First-principles data

According to PBEsol+DMFT, MoNiRu (space group P-6m2) has a max. long-lived d moment (PM state) of 0.185 Bohr magnetons, a maximum short-time (τ = 0) d-shell moment of 1.788 Bohr magnetons and a quasiparticle mass enhancement of 1.310.
At the PBEsol+DMFT level, PtNi5 (space group P-6m2) (biaxially strained by -0.75% in the (0001) plane) shows a max. long-lived d moment (PM state) of 0.427 Bohr magnetons, a maximum short-time (τ = 0) d-shell moment of 1.051 Bohr magnetons and a quasiparticle mass enhancement of 2.407.
According to PBEsol+DMFT, Fe2InB2 (space group Cmmm) (remark: not the ground state) has a max. long-lived d moment (PM state) of 0.733 Bohr magnetons, a maximum short-time (τ = 0) d-shell moment of 1.827 Bohr magnetons and a quasiparticle mass enhancement of 2.123.
At the PBEsol+DMFT level, TaMoPt2 (space group Cmmm) shows a max. long-lived d moment (PM state) of 0.161 Bohr magnetons, a maximum short-time (τ = 0) d-shell moment of 1.761 Bohr magnetons and a quasiparticle mass enhancement of 1.081.